a-SiO2 (4.1 OH/nm²), reaction triazole → C2H2N3* + H* (by N-H scission, opening one of the surface's Si-O bonds; triazole = 1,2,4-triazole), 10 Pa gas pressure, 1.45 nm² cell by transition-state theory on ωB97M-V//r2SCAN+rVV10 (remark: r2SCAN+rVV10 missed its lab check on sticking probabilities; one patch of a glass that a learned potential made; the product can fall back, so it assumes a further step that takes 1 s; the slab has a lower form; with estimated vibrations) -> log10(r_net / s⁻¹) per site at 150 °C, competing reactions neglected -15.8, log10(r_net / s⁻¹) per site at 250 °C, competing reactions neglected -14.8, log10(r_net / s⁻¹) per site at 350 °C, competing reactions neglected -14.8, log10(r_net / s⁻¹) per site at 450 °C, competing reactions neglected -14.8
bare W(110) surface, ordered monolayer of the phosphonic acid C18H39O3P (R-PO(OH)2 → RPO3* + H2, R = octadecyl), 3.54 molecules per square nanometre, with 1 in the computational cell by optB88-vdW on rev-vdW-DF2 geometries (remark: not checked against measurements; noisy by about 0.05 eV) -> work function Φ of the uncoated substrate 5.06 eV
amorphous Si3N4 with 4.3 NH2 and 4.3 NH per nm², reaction N-H* + SiH(NMe2)3 → N-SiH(NMe2)2* + HNMe2 (SiH(NMe2)3 = tris(dimethylamino)silane), 1.16 nm² cell by r2SCAN+rVV10 (remark: its edge-sharing tetrahedra may be unusually reactive; one patch of a glass that a learned potential made; the slab has a lower form) -> d(Si–N) of the new bond in the product 1.69 angstrom
a-InGaZnO4 (cooling rate 270 K/ps), Zn atom (bonded to 4 O and 1 H; to 4 O without the defect; 1.93 Å from the defect) at an O vacancy holding one H (charge -1; as H on metal; the missing O was bonded to 2 In, 1 Ga and 1 Zn; nearest metals Ga at 1.8 Å, Zn at 1.9 Å, In at 2.3 Å, In at 3.5 Å and In at 3.6 Å) by r²SCAN (remark: such values missed their lab check; a learned potential made the glass; metals trap two of the electrons, and in HSE06 such forms are almost never as stable as charge +1; includes a lasting rearrangement of the glass) -> ⁶⁷Zn NMR quadrupolar coupling parameter C_Q 33.7 MHz, EFG asymmetry parameter η 0.67
Si–Si bond scission by aqueous OH⁻ in Si(SiH3)(SnH3)(OH)-SiH3 (SiGeSn cluster model), microsolvated by 3 extra waters, 1 mol/L etchant, associative route by ωB97M-V/C-PCM//B3LYP-D4 (remark: this method missed its lab check) -> Gibbs free energy barrier at 25 °C (largest rise from the reactants or any preceding minimum) 50.4 kJ/mol, log10(k_Eyring/s⁻¹) per bond at 25 °C with 1 mol/L etchant 4.0
V_O near the Al2O3/Ge(001) interface, amorphous Al2O3 side, 1.4 Å from Ge/Al2O3 interface 1 at the upper Ge(001) face, site with 1 Al and 1 Ge as bonded neighbors by TASK (remark: one site in one model; shallow levels aren't counted; includes a wider rearrangement of the stack) -> thermodynamically stable charge state across the entire band gap of Ge 0.00 e
β-Ga2O3 [C2/m], Mg-on-Ga substitution adjacent to a C-on-O substitution, most stable geometry for each charge state by DD-r2SCAN (remark: the supercell may bias an open shell's anisotropy; not checked against measurements) -> P_min (q = 0), lowest principal value of the elastic dipole tensor Pij (P > 0 for expansion) -0.7 eV, intermediate eigenvalue of the elastic dipole tensor in charge state 0 (positive for lattice expansion) 10.9 eV, highest principal component of the elastic dipole tensor, P_max (charge state 0, positive for expansion of the host) 13.6 eV
amorphous HfO2 with 6.7 OH per nm², reaction [C4H9S]* + HfCp2Me2 → Me* + [C4H9S]Hf(C5H5)2Me (HfCp2Me2 = bis(cyclopentadienyl)dimethylhafnium) at a full inhibitor layer of butanethiol (bound by BuSH + OH* → C4H9S* + H2O; 3.3 per nm²), 1.19 nm² cell, gas at 10 Pa by transition-state theory on ωB97M-V//r2SCAN+rVV10 (remark: not checked against measurements; an unconfirmed saddle; one patch of a glass that a learned potential made; with estimated vibrations) -> kB T² d ln k/dT for the reaction from the adsorbed state at 250 °C 1.22 eV, lg(k/s⁻¹) for the reaction starting from the adsorbed state, 250 °C -0.6, log10(k_rev/s⁻¹) at 250 °C 10.0, log10 of the fraction of impinging molecules that react at 250 °C -11.2
amorphous fluorinated silicon oxide (SiOF) with 7 at.% fluorine (simulation cell Si36F8O68), one Ne atom, activated complex at the bottleneck of one simulation box, ring composition Si8O8, nearest atom of the unperturbed glass 1.78 Å from the center, minimum guest–host separation r(Ne···F) = 2.37 Å by r2SCAN+rVV10 (remark: the glass is a bond-switching model; the top is approximate, as no saddle converged) -> rigid-host harmonic ω_max of the guest 210 cm^-1, 2nd highest guest harmonic frequency in the frozen-host approximation 170 cm^-1
the gas-phase dissociative electron attachment e⁻ + TiEtCl → TiCl + C2H5⁻ by PBE0-D3(BJ)//ωB97X-D3(BJ) (remark: not checked against measurements) -> minimum energy thermochemically required for the reaction at 0 K 2.85 eV
amorphous In-Zn oxide (In:Zn = 1:1), Zn atom (bonded to 4 O at 1.87 to 2.34 Å), defect-free, quenched sample 1 by r²SCAN (remark: such values missed their lab check; a learned potential made the glass) -> ⁶⁷Zn NMR quadrupolar coupling parameter C_Q 47.3 MHz, EFG asymmetry parameter η 0.25
single Ti dopant replacing a host atom 2.2 Å under the Rh(111) surface by BEEF-vdW on rescaled rev-vdW-DF2 geometries (remark: the same calculation in rev-vdW-DF2 missed its lab check on pure metals) -> E_sub (Ti replacing Rh, solid Ti and Rh as references) -2.89 eV, solute segregation energy (zero at the corresponding site 4.3 Å deep, negative where this site is more stable) -0.54 eV
4H-SiC [P63mc], Mg on Si's site next to a vacancy of Si, 4H polytype, charge +1, spin 3/2, on the quasi-cubic site of Si and the quasi-cubic site of Si, about C1 symmetry, nucleus: Mg with 4 C at 2.10 to 2.49 Å, part of the defect, 3.6 Å from the atom with the most spin by PBEsol on HSE06 geometries (remark: a state with opposed spins is lower; the ground state is unsure; the isotropic part lacks core polarization) -> ²⁵Mg Fermi contact term a_iso 1.47 MHz, axial component b of the ²⁵Mg hyperfine tensor (A∥ = A_iso + 2b) -0.80 MHz
bixbyite In2O3 [Ia-3], Cr-on-In substitution, C2-symmetric In site, charge +1, 2 unpaired electrons, no free-carrier scattering, 1e20 defects/cm³ by r2SCAN + T-matrix and Boltzmann transport (remark: this method missed its lab check on dopants that give free carriers; leaves out scattering by the defect's spin or reorientation) -> κL (300 K, defect mass perturbation only) 13.1 W/mK
anatase-type TiO2 doped with 1 Ti-site Ba and 2 O-site F per 8 formula units, lowest in energy of the arrangements tried, relaxed to σij = 0, P-42m space group, indexed on the ideal anatase cell with a ≤ b by GGA-PBEsol (remark: not checked against measurements) -> unit cell parameter a 3.798 angstrom, b-axis lattice constant 3.798 angstrom, cell parameter along the c axis 10.650 angstrom, Vf.u. 38.41 Å3
α-Al2O3 [R-3c], H interstitial adjacent to a N-on-O substitution, charge 0, C1 symmetry, local vibrational mode: the highest of 3, mainly a stretch of N-H by RPBE at r2SCAN's lattice -> harm. freq. 3301 cm^-1
I/RuAl(110) with 4.0 I atoms nm⁻² adsorbed on the originally clean surface, 1.00 nm² surface cell by r2SCAN+rVV10 (remark: r2SCAN+rVV10's magnetism here may be an artefact; this method missed its lab check on level shifts) -> φ 4.68 eV, ΔΦ relative to the unmodified surface -0.15 eV
reaction between surface-bound ZnCl and H that leaves Zn and HCl adsorbed on the (111) plane of iridium by optB88-vdW//rev-vdW-DF2 (remark: the same calculation in rev-vdW-DF2 missed its lab check; no saddle was found on the path; the top lies below the separated reactants or products) -> energy barrier of the proposed pathway from the isolated adsorbed reactants 1.38 eV
gas-phase reaction e + MoH2F2 → MoH2F + F⁺ + 2e by CCSD(T)//ωB97X-D3(BJ) (remark: not checked against measurements; a ground state's spin is unsure) -> minimum energy thermochemically required for the reaction at 0 K 22.69 eV
perovskite-phase SrTiO3 with Mg occupying 1 of the Ti sites and La occupying 2 of the Sr sites in 4 formula units, lowest-energy config. found, stress σ = 0, s.g. P1 by HSE06 on r2SCAN+rVV10 geometries (remark: not checked against measurements) -> calculated VBM–CBM gap 3.65 eV
amorphous In-Ga oxide (In:Ga = 2:1), Ga atom (bonded to 6 O; 3.96 Å from the defect) at interstitial H (charge -1; as H on metal; nearest metals In at 1.8 Å, In at 2.2 Å, Ga at 2.3 Å, In at 2.6 Å and Ga at 3.5 Å) by r²SCAN (remark: not checked against measurements; a learned potential made the glass; usually not the lowest form at this charge; without the cell's charged background, about 0.2 eV higher per unit of positive charge; with the core hole its sign may differ) -> initial-state ΔBE(Ga 1s) vs. the Ga mean in the defect-free film -0.17 eV, Ga 1s binding energy shift in the initial-state approximation, relative to the same atom without the defect -0.06 eV
rock salt AlN with Hf on 8.33% of the cation sites and C on 8.33% of the anion sites, stress-free, one quasi-random Al44Hf4C4N44 cell by r²SCAN (remark: not checked against measurements) -> a lattice parameter 4.119 angstrom
wurtzite-type GaN with scandium substituted on 25% of the cation sites, (0001) thin film under 0% biaxial strain, one quasirandom Ga36Sc12N48 supercell, monodomain state by r2SCAN+rVV10 (remark: this method missed its lab check) -> piezoelectric strain coefficient d33,f of a clamped thin film, normal to the film plane 5.64 pm/V
CHCHCHCHCHC_ad → CHCHCCHCHC_ad + H_ad on TiSi2(021) (C49 phase, Si termination, axes b > c > a) by rev-vdW-DF2 (remark: this method missed its lab check; the barrier may be far too high, as the path may not begin at the reactant's lowest pose) -> intrinsic activation energy of the surface step, from the adsorbed reactant 0.70 eV